Calculated properties

With PET-OMat-S+D3(BJ) (machine-learned potential), we obtain for InGa3S4 (Cm) a ΔEf of -0.67 eV per atom.
With HSE, we obtain for Mg2Hf2Pt4Sb3As (C2) (remark: doubtful: it includes the strain energy of another functional's geometry) a ΔEf of -1.03 eV per atom.
Calculations on Ba4PdAu (C2/c) with r²SCAN+rVV10 yield a ΔEf of -0.45 eV per atom.
With rVV10, we obtain for Hf2SnS5Se (Cm) a ΔEf of -1.20 eV per atom.
With vdW-DF2, we obtain for V2CuGa (P21/m) a ΔEf of 0.00 eV per atom.
Calculations on Rb2NiS2 (Immm) with HSE yield a ΔEf of -1.00 eV per atom.
Calculations on V2NbTa2C5 (I4/mmm) with r²SCAN+SOC yield a ΔEf of -0.63 eV per atom.
With DFT-LDA, we obtain for CsRbNaAs (P63mc) (remark: doubtful: it includes the strain energy of another functional's geometry) a ΔEf of -0.37 eV per atom.
With TM, we obtain for VCr5 (Cmmm) (remark: doubtful: it includes the strain energy of another functional's geometry) a ΔEf of -0.01 eV per atom.
Calculations on Cd3HgS2Te2 (P3m1) with PET-MAD-S 1.6+D3(BJ) (machine-learned potential) yield a ΔEf of -0.54 eV per atom.
With GGA-PBEsol, we obtain for IrAsSe (P213) a ΔEf of -0.55 eV per atom.
With GGA-PBEsol, we obtain for Ba4Y4Sb3As (Amm2) a ΔEf of -0.88 eV per atom.
Calculations on Fe3Co2Ni3 (P4mm) with r²SCAN yield a ΔEf of -0.03 eV per atom.
With PET-MAD-S 1.6 (machine-learned potential), we obtain for Cu3AgHg2Sn2Te8 (C2) a ΔEf of -0.19 eV per atom.
With PET-OMat-S (machine-learned potential), we obtain for AgCdAlTe3 (Cm) a ΔEf of -0.38 eV per atom.
Calculations on Au4ZnCdSi2Se8 (Pm) with HSE yield a ΔEf of -0.35 eV per atom.
With rMS-RPBEl, we obtain for a two-dimensional (2D) nanosheet of GeTiTe3 (R-3) (1 layer thick) (remark: doubtful: it includes the strain energy of another functional's geometry) a ΔEf of -0.42 eV per atom.
Calculations on MnSnS3 (P21/m) with rev-vdW-DF2 yield a ΔEf of -0.44 eV per atom.
With PET-OMAD-S (machine-learned potential), we obtain for Ag2HfS2Se (C2/m) a ΔEf of -0.73 eV per atom.
With GGA-PBEsol, we obtain for WMo3Ru4 (P-6m2) a ΔEf of 0.08 eV per atom.
With SevenNet-l3i5+D3(BJ) (machine-learned potential), we obtain for BaSrAs4F16 (C2/m) a ΔEf of -2.63 eV per atom.
Calculations on HfCu2Si2 (I4/mmm) with rev-vdW-DF2 (remark: doubtful: it includes the strain energy of another functional's geometry) yield a ΔEf of -0.36 eV per atom.
With GGA-PBEsol, we obtain for ZnCd4Se2Te3 (Cm) a ΔEf of -0.44 eV per atom.
Calculations on Cd3Zn2Te5 (I-4m2) with rev-vdW-DF2 (remark: doubtful: it includes the strain energy of another functional's geometry) yield a ΔEf of -0.40 eV per atom.
With PET-MAD-S 1.6 (machine-learned potential), we obtain for HfTi5Si4 (P4/m) a ΔEf of -0.81 eV per atom.
With DFT-LDA, we obtain for Fr3CsH4O4 (P1) (remark: doubtful: it includes the strain energy of another functional's geometry) a ΔEf of -1.48 eV per atom.
With HSE, we obtain for Ta8Rh2GaSn (P422) a ΔEf of -0.23 eV per atom.
With r²SCAN, we obtain for VSn2 (P6422) (remark: doubtful) a ΔEf of 0.16 eV per atom.
With OFR2, we obtain for KLiS (P63/mmc) (remark: doubtful: it includes the strain energy of another functional's geometry) a ΔEf of -1.27 eV per atom.
With r²SCAN+rVV10, we obtain for Bi3SbGa2Te9 (Cm) a ΔEf of -0.21 eV per atom.
With r²SCAN, we obtain for Ti5NbTa2C6 (Amm2) a ΔEf of -0.88 eV per atom.
With GGA-PBEsol, we obtain for MnRh6In5 (Cmmm) a ΔEf of -0.39 eV per atom.